Relaxed structures from a DFT study of NiCl2 adsorbed on Al/Ni-terminated NiAl(110) precovered with 22.4 Ni per nm²

They can include metastable forms and reference structures, such as a clean host or a free molecule. Learned potentials proposed many of the starting structures, and made any amorphous part.

A slab (Al32Cl2Ni54, net moment 8.6 μB), relaxed in rev-vdW-DF2 with the first 32 atoms held:
88
Lattice="9.9787 0 0 -3.3262 9.408 0 0 0 25" pbc="T T F"
Ni 0 0 6
Al 2.495 0 6
Ni 4.989 0 6
Al 7.484 0 6
Al -0.832 2.352 6
Ni 1.663 2.352 6
Al 4.158 2.352 6
Ni 6.652 2.352 6
Ni -1.663 4.704 6
Al 0.832 4.704 6
Ni 3.326 4.704 6
Al 5.821 4.704 6
Al -2.495 7.056 6
Ni 0 7.056 6
Al 2.495 7.056 6
Ni 4.989 7.056 6
Al 0.832 1.176 8.037
Ni 3.326 1.176 8.037
Al 5.821 1.176 8.037
Ni 8.316 1.176 8.037
Ni 0 3.528 8.037
Al 2.495 3.528 8.037
Ni 4.989 3.528 8.037
Al 7.484 3.528 8.037
Al -0.832 5.88 8.037
Ni 1.663 5.88 8.037
Al 4.158 5.88 8.037
Ni 6.653 5.88 8.037
Ni -1.663 8.232 8.037
Al 0.832 8.232 8.037
Ni 3.326 8.232 8.037
Al 5.821 8.232 8.037
Ni 9.971 0.009 10.007
Al 4.153 2.36 10.033
Ni 6.641 2.369 10.048
Al 5.814 4.71 10.038
Al -2.44 7.075 9.987
Al -0.832 9.34 10.002
Al 7.48 0.021 10.06
Ni 1.667 2.342 10.063
Al 9.133 2.351 10.069
Ni -1.618 4.727 10.069
Al 0.854 4.7 10.091
Ni 3.339 4.701 10.119
Al 2.506 7.04 10.093
Ni 4.991 7.052 10.07
Ni 1.65 9.357 10.091
Ni 0.038 7.01 10.25
Ni 3.33 1.048 11.86
Ni 6.806 5.913 11.851
Al 0.831 1.117 12.018
Al 5.773 1.221 12.043
Ni -0.017 3.538 12.025
Ni 4.955 3.567 12.015
Ni -1.621 8.161 12.015
Ni 3.328 8.271 12.026
Al 5.866 8.271 12.002
Ni 8.281 1.198 12.118
Al 7.466 3.568 12.051
Ni 1.773 5.816 12.063
Al 2.422 3.304 12.25
Al 4.351 6.045 12.324
Al 0.865 8.167 12.475
Al -0.798 5.835 12.825
Ni 3.545 4.507 13.822
Ni 4.316 1.926 13.937
Ni 6.262 4.721 13.945
Ni 2.353 0.716 14.007
Ni 6.561 2.478 14.011
Ni 6.668 6.976 13.951
Ni -3.117 9.28 13.956
Ni 6.195 0.177 14.103
Ni 0.515 2.248 14.091
Ni 8.634 3.689 14.123
Ni 1.071 4.59 14.069
Ni 2.547 6.983 14.136
Ni 4.702 8.251 14.087
Ni -1.162 7.793 14.337
Ni 8.381 1.211 14.557
Ni 0.873 8.813 14.768
Ni 4.704 6.141 15.022
Ni 2.487 2.819 15.209
Ni -1.863 5.653 15.246
Ni 0.558 6.488 15.368
Ni 4.894 3.636 15.57
Ni 2.595 5.263 15.873
Cl -0.77 6.133 17.072
Cl 3.345 3.616 17.201

A slab (Al32Cl2Ni54, net moment 8.7 μB), relaxed in rev-vdW-DF2 with the first 32 atoms held:
88
Lattice="9.9787 0 0 -3.3262 9.408 0 0 0 25" pbc="T T F"
Ni 0 0 6
Al 2.495 0 6
Ni 4.989 0 6
Al 7.484 0 6
Al -0.832 2.352 6
Ni 1.663 2.352 6
Al 4.158 2.352 6
Ni 6.652 2.352 6
Ni -1.663 4.704 6
Al 0.832 4.704 6
Ni 3.326 4.704 6
Al 5.821 4.704 6
Al -2.495 7.056 6
Ni 0 7.056 6
Al 2.495 7.056 6
Ni 4.989 7.056 6
Al 0.832 1.176 8.037
Ni 3.326 1.176 8.037
Al 5.821 1.176 8.037
Ni 8.316 1.176 8.037
Ni 0 3.528 8.037
Al 2.495 3.528 8.037
Ni 4.989 3.528 8.037
Al 7.484 3.528 8.037
Al -0.832 5.88 8.037
Ni 1.663 5.88 8.037
Al 4.158 5.88 8.037
Ni 6.653 5.88 8.037
Ni -1.663 8.232 8.037
Al 0.832 8.232 8.037
Ni 3.326 8.232 8.037
Al 5.821 8.232 8.037
Ni 9.972 0.008 10.022
Al 4.159 2.359 10.042
Ni 6.648 2.353 10.026
Al 5.808 4.697 10.029
Al -2.455 7.077 10.022
Al -0.829 9.375 10.012
Al 7.493 0.012 10.074
Al 9.139 2.344 10.072
Ni 1.689 2.382 10.088
Ni -1.632 4.738 10.073
Al 0.836 4.703 10.056
Ni 3.319 4.677 10.129
Al 2.49 7.036 10.075
Ni 4.985 7.045 10.064
Ni 1.65 9.359 10.059
Ni 0.017 7.052 10.206
Ni 3.351 1.081 11.892
Ni 6.724 5.899 11.886
Al 5.79 1.142 12.002
Al 0.84 1.164 12.005
Ni 5.005 3.513 12.039
Ni 0.005 3.555 12.009
Al 7.478 3.564 12.005
Ni 1.612 5.854 12.004
Ni -1.612 8.238 12.016
Ni 3.318 8.213 12.007
Al 5.843 8.221 12.034
Ni 8.319 1.181 12.185
Al 4.264 5.882 12.171
Al 2.47 3.426 12.426
Al -0.821 5.897 12.501
Al 0.872 8.235 12.785
Ni 6.561 2.38 13.852
Ni 2.846 6.709 13.904
Ni -3.148 9.299 13.927
Ni 2.314 0.851 14.005
Ni 4.315 2.004 13.965
Ni 6.347 4.706 13.999
Ni 6.759 6.981 14.025
Ni 6.025 0.039 14.091
Ni 0.429 2.244 14.088
Ni 8.562 3.568 14.094
Ni 3.957 4.436 14.068
Ni 0.89 4.649 14.122
Ni 4.702 8.238 14.146
Ni -1.118 7.987 14.353
Ni 8.313 1.147 14.65
Ni -1.353 5.714 14.803
Ni 2.399 3.004 15.004
Ni 0.775 6.844 14.963
Ni 4.879 6.213 15.313
Ni 0.692 9.264 15.315
Ni 2.505 5.306 15.806
Ni 2.802 7.862 16.013
Cl 5.223 0.157 17.11
Cl 3.831 6.261 17.317

A slab (Al32Cl2Ni54, net moment 8.2 μB), relaxed in rev-vdW-DF2 with the first 32 atoms held:
88
Lattice="9.9787 0 0 -3.3262 9.408 0 0 0 25" pbc="T T F"
Ni 0 0 6
Al 2.495 0 6
Ni 4.989 0 6
Al 7.484 0 6
Al -0.832 2.352 6
Ni 1.663 2.352 6
Al 4.158 2.352 6
Ni 6.652 2.352 6
Ni -1.663 4.704 6
Al 0.832 4.704 6
Ni 3.326 4.704 6
Al 5.821 4.704 6
Al -2.495 7.056 6
Ni 0 7.056 6
Al 2.495 7.056 6
Ni 4.989 7.056 6
Al 0.832 1.176 8.037
Ni 3.326 1.176 8.037
Al 5.821 1.176 8.037
Ni 8.316 1.176 8.037
Ni 0 3.528 8.037
Al 2.495 3.528 8.037
Ni 4.989 3.528 8.037
Al 7.484 3.528 8.037
Al -0.832 5.88 8.037
Ni 1.663 5.88 8.037
Al 4.158 5.88 8.037
Ni 6.653 5.88 8.037
Ni -1.663 8.232 8.037
Al 0.832 8.232 8.037
Ni 3.326 8.232 8.037
Al 5.821 8.232 8.037
Al 4.153 2.37 10.025
Ni 6.639 2.36 9.999
Al 5.797 4.704 10.043
Al -2.441 7.071 9.991
Al -0.825 9.349 9.999
Ni -3.321 9.399 9.993
Al 7.499 0.032 10.087
Al 9.118 2.319 10.075
Ni 1.663 2.36 10.071
Ni -1.616 4.725 10.079
Al 0.862 4.71 10.098
Ni 3.334 4.703 10.147
Al 2.507 7.04 10.109
Ni 4.985 7.064 10.067
Ni 1.664 9.356 10.085
Ni 0.039 7.023 10.241
Ni 3.344 1.081 11.846
Ni 6.763 5.928 11.853
Al 0.829 1.118 11.998
Al 5.801 1.201 12.007
Ni 0.005 3.464 11.973
Al 7.418 3.556 11.988
Ni -1.65 8.206 12.004
Ni 3.373 8.275 12.039
Al 5.853 8.264 12.017
Ni 4.901 3.522 12.059
Ni 1.766 5.825 12.126
Al 2.452 3.326 12.33
Al 4.326 5.993 12.266
Ni 8.309 1.194 12.443
Al 0.874 8.205 12.417
Al -0.818 5.802 12.46
Ni 6.557 2.455 13.923
Ni 6.122 4.732 13.869
Ni 2.303 0.77 13.976
Ni 4.343 1.831 13.971
Ni 8.63 3.6 13.981
Ni 3.433 4.711 13.97
Ni 6.632 6.97 13.996
Ni -3.193 9.306 13.952
Ni 6.201 0.168 14.095
Ni 0.424 2.177 14.097
Ni 1.009 4.425 14.053
Ni 2.767 7.045 14.102
Ni 4.732 8.293 14.172
Ni 0.543 6.596 14.291
Ni -1.288 7.93 14.355
Ni 0.821 8.889 14.705
Ni -1.6 5.673 14.84
Ni 8.323 1.243 14.954
Ni 2.499 2.852 15.017
Ni 4.761 6.168 15.28
Ni 4.801 3.544 15.505
Ni 7.215 3.778 15.889
Cl 8.226 2.133 16.964
Cl 5.523 4.944 17.074

A slab (Al32Cl2Ni54, net moment 8.9 μB), relaxed in rev-vdW-DF2 with the first 32 atoms held:
88
Lattice="9.9787 0 0 -3.3262 9.408 0 0 0 25" pbc="T T F"
Ni 0 0 6
Al 2.495 0 6
Ni 4.989 0 6
Al 7.484 0 6
Al -0.832 2.352 6
Ni 1.663 2.352 6
Al 4.158 2.352 6
Ni 6.652 2.352 6
Ni -1.663 4.704 6
Al 0.832 4.704 6
Ni 3.326 4.704 6
Al 5.821 4.704 6
Al -2.495 7.056 6
Ni 0 7.056 6
Al 2.495 7.056 6
Ni 4.989 7.056 6
Al 0.832 1.176 8.037
Ni 3.326 1.176 8.037
Al 5.821 1.176 8.037
Ni 8.316 1.176 8.037
Ni 0 3.528 8.037
Al 2.495 3.528 8.037
Ni 4.989 3.528 8.037
Al 7.484 3.528 8.037
Al -0.832 5.88 8.037
Ni 1.663 5.88 8.037
Al 4.158 5.88 8.037
Ni 6.653 5.88 8.037
Ni -1.663 8.232 8.037
Al 0.832 8.232 8.037
Ni 3.326 8.232 8.037
Al 5.821 8.232 8.037
Al 2.478 0.017 9.988
Al 4.132 2.343 10.021
Ni 6.639 2.333 10.04
Al 0.87 4.751 10.023
Al -2.459 7.092 10.018
Ni -0.004 0.045 10.089
Al 9.104 2.33 10.126
Ni 1.607 2.354 10.107
Ni -1.648 4.711 10.054
Ni 3.355 4.695 10.125
Al 5.812 4.663 10.072
Al 2.519 7.026 10.073
Ni 5 7.008 10.09
Ni 0.053 7.129 10.094
Ni 1.645 9.346 10.057
Al 4.169 9.392 10.08
Ni 3.238 1.141 11.903
Ni 0.01 3.703 11.93
Ni 6.78 5.856 11.902
Al 5.735 1.111 11.989
Ni 3.354 8.144 12.018
Ni -1.659 8.414 11.969
Ni 4.905 3.394 12.057
Al 7.501 3.524 12.098
Ni 1.795 5.82 12.078
Al -0.76 6.041 12.071
Al 5.895 8.157 12.057
Al 2.477 3.442 12.188
Ni 8.146 0.9 12.33
Al 0.694 1.335 12.303
Al 4.326 5.885 12.347
Al 0.86 8.231 12.427
Ni 8.965 2.631 13.825
Ni 6.577 2.263 13.891
Ni 5.986 4.569 13.852
Ni 4.368 1.504 14.035
Ni -1.574 5.002 13.973
Ni -3.247 9.214 14.037
Ni 2.267 0.54 14.107
Ni 0.996 3.88 14.123
Ni 3.358 4.563 14.067
Ni 0.547 6.156 14.145
Ni 6.607 6.789 14.067
Ni 2.72 6.9 14.149
Ni -1.262 7.57 14.133
Ni 2.808 9.353 14.068
Ni 4.701 8.084 14.155
Ni 0.795 8.494 14.753
Ni 8.115 0.858 15.135
Ni 2.672 2.602 15.151
Ni 4.74 6 15.338
Ni 0.537 1.75 15.367
Ni 4.907 3.3 15.489
Ni 7.473 3.51 15.665
Cl 8.852 2.115 16.88
Cl 5.87 4.689 16.938

A slab (Al32Cl2Ni54, net moment 6.6 μB), relaxed in rev-vdW-DF2 with the first 32 atoms held:
88
Lattice="9.9787 0 0 -3.3262 9.408 0 0 0 25" pbc="T T F"
Ni 0 0 6
Al 2.495 0 6
Ni 4.989 0 6
Al 7.484 0 6
Al -0.832 2.352 6
Ni 1.663 2.352 6
Al 4.158 2.352 6
Ni 6.652 2.352 6
Ni -1.663 4.704 6
Al 0.832 4.704 6
Ni 3.326 4.704 6
Al 5.821 4.704 6
Al -2.495 7.056 6
Ni 0 7.056 6
Al 2.495 7.056 6
Ni 4.989 7.056 6
Al 0.832 1.176 8.037
Ni 3.326 1.176 8.037
Al 5.821 1.176 8.037
Ni 8.316 1.176 8.037
Ni 0 3.528 8.037
Al 2.495 3.528 8.037
Ni 4.989 3.528 8.037
Al 7.484 3.528 8.037
Al -0.832 5.88 8.037
Ni 1.663 5.88 8.037
Al 4.158 5.88 8.037
Ni 6.653 5.88 8.037
Ni -1.663 8.232 8.037
Al 0.832 8.232 8.037
Ni 3.326 8.232 8.037
Al 5.821 8.232 8.037
Ni 4.994 0.006 10.042
Ni 6.682 2.393 10.023
Al 0.841 4.67 10.037
Al 2.439 7.016 10.014
Al 7.449 7.054 10.037
Al -0.851 9.343 10.014
Al 7.511 0.068 10.105
Al -0.797 2.346 10.059
Ni 1.735 2.356 10.096
Al 4.214 2.4 10.105
Ni -1.642 4.735 10.054
Ni 3.317 4.667 10.1
Al 5.803 4.734 10.06
Ni -0.069 6.958 10.12
Ni 4.969 7.124 10.095
Ni 6.621 9.388 10.101
Ni 3.402 1.034 11.876
Ni 3.166 8.255 11.876
Ni 0.111 3.505 11.999
Al 7.548 3.618 11.991
Ni 1.651 5.73 12.019
Ni 6.594 5.978 11.998
Ni -1.8 8.171 12.019
Al 0.945 1.122 12.051
Al 5.849 1.214 12.072
Al 4.068 5.968 12.051
Al 0.728 8.086 12.086
Ni 8.541 1.404 12.256
Ni 5.13 3.816 12.262
Al 2.588 3.339 12.388
Al 5.612 8.255 12.384
Al -0.853 5.85 12.479
Ni 7.208 0.158 13.805
Ni 4.4 2.138 13.806
Ni 6.744 2.48 13.885
Ni 2.519 0.852 14.046
Ni 3.189 4.945 14.031
Ni 3.29 7.367 14.049
Ni 1.504 9.178 13.977
Ni -3.062 9.361 14.029
Ni -1.142 3.502 14.088
Ni 0.963 4.463 14.133
Ni 7.009 4.796 14.084
Ni 7.213 7.101 14.135
Ni 0.694 2.202 14.173
Ni 5.172 6.095 14.171
Ni 1.157 6.732 14.17
Ni -0.689 8.038 14.169
Ni -0.918 5.757 14.83
Ni 8.613 1.408 15.163
Ni 2.663 2.974 15.23
Ni 5.107 3.888 15.154
Ni 5.241 8.205 15.235
Ni 5.878 1.253 15.66
Cl 7.623 0.232 16.808
Cl 4.332 2.562 16.8

A slab (Al32Ni53, net moment 8.8 μB), relaxed in rev-vdW-DF2 with the first 32 atoms held:
85
Lattice="9.9787 0 0 -3.3262 9.408 0 0 0 25" pbc="T T F"
Ni 0 0 6
Al 2.495 0 6
Ni 4.989 0 6
Al 7.484 0 6
Al -0.832 2.352 6
Ni 1.663 2.352 6
Al 4.158 2.352 6
Ni 6.652 2.352 6
Ni -1.663 4.704 6
Al 0.832 4.704 6
Ni 3.326 4.704 6
Al 5.821 4.704 6
Al -2.495 7.056 6
Ni 0 7.056 6
Al 2.495 7.056 6
Ni 4.989 7.056 6
Al 0.832 1.176 8.037
Ni 3.326 1.176 8.037
Al 5.821 1.176 8.037
Ni 8.316 1.176 8.037
Ni 0 3.528 8.037
Al 2.495 3.528 8.037
Ni 4.989 3.528 8.037
Al 7.484 3.528 8.037
Al -0.832 5.88 8.037
Ni 1.663 5.88 8.037
Al 4.158 5.88 8.037
Ni 6.653 5.88 8.037
Ni -1.663 8.232 8.037
Al 0.832 8.232 8.037
Ni 3.326 8.232 8.037
Al 5.821 8.232 8.037
Ni 9.976 0.004 10.011
Ni 6.647 2.348 10.026
Al 4.156 2.364 10.038
Al 5.806 4.695 10.027
Al -2.455 7.07 10.017
Al -0.827 9.379 10.007
Al 7.491 0.007 10.068
Al 9.138 2.344 10.067
Ni 1.685 2.389 10.084
Ni -1.627 4.736 10.077
Al 0.843 4.714 10.072
Ni 3.324 4.689 10.146
Al 2.49 7.037 10.073
Ni 4.977 7.031 10.068
Ni 1.649 9.363 10.066
Ni 0.018 7.053 10.202
Ni 3.345 1.092 11.884
Ni 6.716 5.887 11.876
Al 0.841 1.162 11.995
Al 5.784 1.151 12.012
Ni -0.001 3.546 12.007
Ni 4.996 3.522 12.032
Al 7.47 3.554 12.004
Ni 1.652 5.875 12.027
Ni -1.61 8.238 12.002
Ni 3.313 8.214 12.003
Al 5.857 8.218 12.005
Ni 8.309 1.172 12.156
Al 4.25 5.906 12.259
Al 2.465 3.432 12.414
Al -0.816 5.892 12.486
Al 0.872 8.222 12.745
Ni 6.54 2.392 13.875
Ni -3.143 9.294 13.91
Ni 2.297 0.846 14
Ni 4.311 1.971 13.97
Ni 6.356 4.701 13.992
Ni 2.802 6.847 14.015
Ni 6.761 6.981 14.005
Ni 6.083 0.054 14.095
Ni 0.417 2.232 14.079
Ni 8.553 3.549 14.087
Ni 3.965 4.372 14.091
Ni 0.85 4.627 14.106
Ni 4.726 8.246 14.09
Ni -1.132 7.957 14.339
Ni 8.308 1.142 14.615
Ni -1.386 5.691 14.788
Ni 2.382 2.995 15.001
Ni 0.732 6.789 15.004
Ni 4.816 6.196 15.137
Ni 0.733 9.17 15.07
Ni 2.508 5.299 15.746
